First-principles data

## CsRbPdSe$_2$(010) surface in Imm2, orthorhombic, 11.4 Å thick
PBEsol results
surface energy: 0.41 J/m²